La3IrIn5 [P-62m] by r2SCAN -> heat of formation -0.72 eV/atom
Sc7HfAg4Ga4 [P-43m] by r2SCAN -> heat of formation -0.45 eV/atom
rhombohedral Al2SbAs [R3m] by r2SCAN+rVV10 -> heat of formation -0.38 eV/atom
hexagonal Pt3AgSn4 [P63/mmc] by r2SCAN -> heat of formation -0.42 eV/atom
V3B7 [R-3m], no spin by r2SCAN -> heat of formation -0.68 eV/atom
Cs6LiGa4NbS12 [C2] by r2SCAN -> heat of formation -1.33 eV/atom
Pt3AgSn6 [P-3m1] by r2SCAN -> heat of formation -0.27 eV/atom
orthorhombic KZnScSeS2 [Cmc21] by r2SCAN -> heat of formation -1.62 eV/atom
Ba2Ac5As3S4 [I4/mmm] by r2SCAN -> heat of formation -2.12 eV/atom
monoclinic GdPaZr4O12 [C2/m] by r2SCAN -> heat of formation -3.76 eV/atom
trigonal CsTi18Ru2Bi8O [P-3m1] by r2SCAN+rVV10 -> heat of formation -0.42 eV/atom
orthorhombic GaGe2Si15Te2 [Cmc21] by r2SCAN+D4 -> heat of formation -0.03 eV/atom
rhombohedral Ni3Zr8N8S8 [R-3m] by r2SCAN -> heat of formation -1.51 eV/atom
tetragonal TaGe [P4/nmm] by r2SCAN -> heat of formation -0.17 eV/atom
orthorhombic NaNb2O4 [Pnnm] by r2SCAN -> heat of formation -2.55 eV/atom
monoclinic Mo3Co2Si3 [Pm] by r2SCAN -> heat of formation -0.34 eV/atom
alpha-Ti [P63/mmc] by r2SCAN -> heat of formation 0.02 eV/atom
triclinic Li4CdGe2Te2Se5 [P1] by r2SCAN+rVV10 -> heat of formation -0.80 eV/atom
hexagonal WN2 [P-6m2] by r2SCAN -> heat of formation -0.36 eV/atom
hollandite TiO2 [I4/m] by r2SCAN+U -> heat of formation -3.24 eV/atom [experiment: TiO2 (rutile, P42/mnm): formation enthalpy = -944.18 kJ/mol, or -3.2619 eV/atom (298 K)]
hexagonal NdMn6Ge6 [P6/mmm] by r2SCAN -> heat of formation -0.24 eV/atom
orthorhombic NiSeO3 [Pnma] by r2SCAN+rVV10 -> heat of formation -1.04 eV/atom [experiment: NiSeO3 (phase not stated): formation enthalpy = -135.6 kcal/mol (298 K)]
hexagonal Zr5SiBi3 [P63/mcm] by r2SCAN -> heat of formation -0.61 eV/atom
monoclinic SnGe3Si [Cm] by r2SCANh -> heat of formation 0.05 eV/atom